compound; symmetry; system; functional; result
Mg2CdZn2Se5; C2; temperature: 300; DFT-r2SCAN; "largest principal value of the r2SCAN BTE lattice thermal conductivity tensor at 300 K 7.15 W m⁻¹ K⁻¹; directionally averaged lattice thermal conductivity κ_l at 300 K for a monoisotopic composition (Peierls–Boltzmann equation, r2SCAN) 7.08 W m⁻¹ K⁻¹; τ_4ph⁻¹/τ_tot⁻¹ for heat-carrying modes (r2SCAN-BTE, T = 300 K) 13.3 %; Λ_50 at 300 K (phonon BTE, r2SCAN) 163.1 nm; r2SCAN-BTE κ_l ∥ a at 300 K 7.15 W m⁻¹ K⁻¹; component of the lattice thermal conductivity tensor along b at 300 K (DFT-r2SCAN, BTE) 6.68 W m⁻¹ K⁻¹"
AgZn2GaTe4; Cm; -; r2SCAN+rVV10; largest principal value of the r2SCAN BTE lattice thermal conductivity tensor at 300 K 3.02 W m⁻¹ K⁻¹
ordered Mg0.2Cd0.8Se; I-4; -; r2SCAN+rVV10; largest principal value of the r2SCAN BTE lattice thermal conductivity tensor at 300 K 4.50 W m⁻¹ K⁻¹
RbCuHfTe3; Pnma; temperature: 300, grain: 20; DFT-r2SCAN; "largest principal value of the r2SCAN BTE lattice thermal conductivity tensor at 300 K 1.75 W m⁻¹ K⁻¹; directionally averaged lattice thermal conductivity κ_l at 300 K for a monoisotopic composition (Peierls–Boltzmann equation, r2SCAN) 0.99 W m⁻¹ K⁻¹; τ_4ph⁻¹/τ_tot⁻¹ for heat-carrying modes (r2SCAN-BTE, T = 300 K) 11.0 %; Λ_50 at 300 K (phonon BTE, r2SCAN) 12.4 nm; r2SCAN-BTE κ_l ∥ a at 300 K 0.89 W m⁻¹ K⁻¹; component of the lattice thermal conductivity tensor along b at 300 K (DFT-r2SCAN, BTE) 1.75 W m⁻¹ K⁻¹"
MgSb2Te4; R-3m; -; r2SCAN+rVV10; largest principal value of the r2SCAN BTE lattice thermal conductivity tensor at 300 K 1.91 W m⁻¹ K⁻¹
KScTe2; R-3m; -; DFT-r2SCAN; largest principal value of the r2SCAN BTE lattice thermal conductivity tensor at 300 K 3.85 W m⁻¹ K⁻¹
La3Sb5O12; I-43m; temperature: 300, grain: 20; DFT-r2SCAN; "largest principal value of the r2SCAN BTE lattice thermal conductivity tensor at 300 K 1.69 W m⁻¹ K⁻¹; directionally averaged lattice thermal conductivity κ_l at 300 K for a monoisotopic composition (Peierls–Boltzmann equation, r2SCAN) 1.69 W m⁻¹ K⁻¹; τ_4ph⁻¹/τ_tot⁻¹ for heat-carrying modes (r2SCAN-BTE, T = 300 K) 9.0 %; Λ_50 at 300 K (phonon BTE, r2SCAN) 49.9 nm; r2SCAN-BTE κ_l ∥ a at 300 K 1.69 W m⁻¹ K⁻¹; component of the lattice thermal conductivity tensor along b at 300 K (DFT-r2SCAN, BTE) 1.69 W m⁻¹ K⁻¹"
hexagonal ZnSe; -; -; DFT-r2SCAN; largest principal value of the r2SCAN BTE lattice thermal conductivity tensor at 300 K 17.54 W m⁻¹ K⁻¹